the loss of one H atom from adsorbed C₂H₄ to the Rh(111) surface, leaving CH₂CH* and H*, at a carbon precoverage of 4.0 atoms per nm² (1.01 nm² cell) was studied in RPBE//rev-vdW-DF2 (remark: not checked against measurements), where its reaction energy (each species adsorbed separately) equals 0.38 eV.

the aqueous cleavage of the Si-Si bond of SiH(SiH3)2-SiH3 (a cluster model of silicon) by acid hydrolysis with H3O⁺ (3 further explicit waters, etchant at 1 mol/L, direct path with no adduct) was studied in LC-ωPBE-D3(BJ)/SMD//B3LYP-D4 (remark: this method missed its lab check; probably too high, as the hydronium must stay beside the bond), where its Gibbs energy of the reactant complex relative to the separated reactants (25 °C) equals 31.3 kJ/mol, its Gibbs energy of the transition state relative to the separated reactants (Si-O forms, Si-Si breaks and 2 H transfers, 25 °C) equals 198.7 kJ/mol and its Gibbs energy of the product complex relative to the separated reactants (25 °C) equals 5.1 kJ/mol.